DFT results

* thermal ALD of CoSi2 on Si-terminated CoSi2(111) from Co(CH2CHCH2)(CO)3, then SiH4, doses: 10 Pa for 2 s then 100 Pa for 10 s, with 5 s purges: a mean-field microkinetic model on r²SCAN+rVV10//rev-vdW-DF2 (worse than guessing on published processes) (remark: this model missed its lab check; growth from the precursor alone may be false; the model has no sink for the precursor's carbon, so any that stays limits growth; no growth of CoSi2, with solid SiC favoured; that may be false, as this functional puts deposition too far uphill; a gap in growth may be false, as a full layer can jam in the model) net Co loading per cycle at T = 300 °C 0.12 atoms/nm², net Si loading per cycle at T = 300 °C 0.23 atoms/nm²